CaVSb2O8 (space group No. 65) | r2SCAN+U shifted to the HSE06 gap | refractive index n_a at 589 nm: 2.21 | refractive index along the b axis at 589 nm: 2.01 | refractive index along the c axis at 589 nm: 2.17
C13H9NO4 (space group No. 2) | r2SCAN+rVV10 shifted to the HSE06 gap | n(589 nm): 1.63
C12H14FeN4O6 (space group P-1) | r2SCAN+rVV10 shifted to the HSE06 gap | n(589 nm): 1.64
SmVO3 (space group No. 14) | r2SCAN+U shifted to the HSE06 gap | refractive index along the b axis at 589 nm: 2.20 | refractive index along the c axis at 589 nm: 2.21 | refractive index n_a at 589 nm: 2.45